DFT results

vdW-DF-C09 run on rock-salt strontium monosulfide (Fm-3m, No. 225), Cl(S), 1 in 16 (remark: doubtful) finished: net spin moment of the cell = 0.040 μB, largest spin moment on one atom = 0.003 μB
PBEsol+D3(BJ) run on Ge2N4Si (P21/m, No. 11), Al(Ge) (site 2 of 2), 1 in 8 (remark: doubtful: the moment doesn't fit the electron count, so bands are partly filled on this k-mesh) finished: net spin moment of the cell = 0.703 μB, largest spin moment on one atom = 0.180 μB
r2SCAN run on anti-Ruddlesden–Popper As2Ca4O (I4/mmm, No. 139), Sn(As), 10% Sn finished: net spin moment of the cell = 0.999 μB, largest spin moment on one atom = 0.274 μB
SCAN run on Li2O6TeZr (R3, No. 146), neutral V(Te), 40-atom cell finished: net spin moment of the cell = 6 μB, largest spin moment on one atom = 0.736 μB
LDA run on MnS (manganous sulfide) (R-3m, No. 166), N(S), 1 in 14 (remark: doubtful) finished: net spin moment of the cell = 0.001 μB, largest spin moment on one atom = 4.260 μB
PBEsol run on O6STe (R-3, No. 148), vanadium incorporated on the Te sublattice, 1 in 4 finished: net spin moment of the cell = 1 μB, largest spin moment on one atom = 0.077 μB
revPBE run on matlockite-type BaFI, S(I), 1 in 8 finished: net spin moment of the cell = 1 μB, largest spin moment on one atom = 0.833 μB
rev-vdW-DF2 run on Ba2O6PbZr (I4/m, No. 87), N(O) (4-fold site), 8.33% N finished: net spin moment of the cell = 1 μB, largest spin moment on one atom = 0.540 μB